{"compound": "Sc3Ru2In3", "space_group": "P31m", "system": "neutral In-on-Sc antisite, 24-atom cell, from the pure elements", "method": "MACE-MPA-0 (machine-learned potential)", "E_f [eV]": 1.3}
{"compound": "CsRbTlSb", "space_group": "Imm2", "system": "(010) surface, 9.3 Å film", "method": "r2SCAN+SOC", "electron affinity [eV]": 1.9}
{"compound": "In5Rh", "space_group": "No. 51", "system": "Pb dopant on an In site (site 2 of 4), substituted fraction x = 1/20", "method": "optB88-vdW", "remark": "doubtful: it includes the strain energy of another functional's geometry", "substitution energy E_sub [eV]": 0.1}
{"compound": "vanadium aluminum carbide MAX phase", "method": "optPBE-vdW", "density of electronic states g(E) within roughly 0.4 eV on either side of the Fermi level [states/eV per atom]": 0.592}
{"compound": "SnTiZr", "space_group": "No. 157", "system": "neutral Ti antisite on the Zr site, 27-site supercell, all Δμ = 0 relative to the elemental phases", "method": "r²SCAN", "E_f [eV]": 0.7}
{"compound": "AuGaSc", "space_group": "No. 62", "method": "r²SCAN", "average volume per atom [Å³/atom]": 18}
{"compound": "NbS3SeSn", "space_group": "No. 46", "method": "r²SCAN", "average volume per atom [Å³/atom]": 24}
{"compound": "F6FeFr2K", "space_group": "No. 225", "method": "GGA-PBEsol", "cell length a [Å]": 9.083}
{"compound": "Ca2Pt4Sn3Zn", "space_group": "No. 115", "system": "neutral native Pt interstitial, 30-site supercell, all Δμ = 0 relative to the elemental phases", "method": "PET-OMat-S (machine-learned potential)", "E_f [eV]": 0.6}
{"compound": "Fe4WZn", "space_group": "No. 216", "system": "neutral Fe antisite on the Zn site, 24 atoms/cell", "method": "r²SCAN", "mean outward NN displacement Δr around the defect [Å]": 0.001, "maximum host-atom displacement [Å]": 0.021}
{"compound": "C4NbTa4Ti3", "space_group": "No. 156", "system": "Zr dopant on a Nb site, substituted fraction x = 1/4", "method": "HSE", "remark": "doubtful: it includes the strain energy of another functional's geometry", "substitution energy E_sub [eV]": 0.3}
{"compound": "FeCo3", "space_group": "I4/mmm", "system": "neutral O interstitial, 32-atom cell, Co-rich", "method": "BEEF-vdW", "remark": "doubtful: it includes the strain energy of another functional's geometry", "E_f [eV]": 0.5}
{"compound": "In2MnS6Zr2", "space_group": "No. 12", "method": "r²SCAN", "remark": "not the ground state", "cell length a [Å]": 6.409, "lattice constant b [Å]": 11.14, "lattice parameter c [Å]": 7.728}
{"compound": "Al2Fe3(100) surface", "space_group": "No. 43", "system": "6.4 Å thick film", "method": "HISS", "remark": "doubtful: the cells may differ in a second way, such as a distortion that only some of them made, so their differences needn't come from the stated change", "magnetic moment [Bohr magnetons per atom]": 1.7}
{"compound": "NbPd7", "space_group": "Fmmm", "method": "GGA-PBEsol", "computed band gap [eV]": 0.0}
{"compound": "Ge2NiY(001) surface", "space_group": "No. 63", "system": "8.3 Å thick film", "method": "DFT-LDA", "vacuum work function [eV]": 4.2}
{"compound": "stannite Cu2SiTe4Zn", "space_group": "No. 121", "system": "Fe dopant on a Cu site, substituted fraction x = 1/8", "method": "GGA-PBEsol", "computed E_LUMO − E_HOMO [eV]": 0.000}
{"compound": "Fe2MnNi12Pt", "space_group": "No. 139", "system": "neutral Mn antisite on the Ni site (next to 4 Fe and 8 Ni), 32-site supercell, all Δμ = 0 relative to the elemental phases", "method": "r²SCAN", "E_f [eV]": 0.0}
{"compound": "MgY2ScC", "space_group": "P4/mmm", "system": "neutral Mg-on-Y antisite, 40-atom cell, from the pure elements", "method": "r²SCAN", "E_f [eV]": 1.2}
{"compound": "Tl2TeCl2Br4", "space_group": "C2/m", "system": "(110) surface, 11.9 Å film", "method": "r²SCAN", "ionization potential (IP) [eV]": 6.7}
{"compound": "C2GeSnTi4", "space_group": "No. 187", "method": "PET-OMat-S (machine-learned potential)", "compression modulus [GPa]": 142}
{"compound": "LaMoN3", "space_group": "No. 11", "method": "r2SCAN0", "computed band gap [eV]": 3.3}
{"compound": "AgRu5Sc6", "space_group": "No. 71", "method": "SevenNet-0 (machine-learned potential)", "lowest ω_opt(Γ) (< 0 if imaginary) [cm-1]": 61.00}
{"compound": "WAs2 (tungsten diarsenide)", "space_group": "No. 12", "system": "Zn dopant on a W site, substituted fraction x = 1/12", "method": "GGA-PBEsol", "density of electronic states g(E) within roughly 0.4 eV on either side of the Fermi level [states/eV per atom]": 0.394}